First-principles data

Formula; Space group; Method; Mean interband ε2 from 800 to 2500 nm
YIrB₄; Pbam; r2SCAN; 19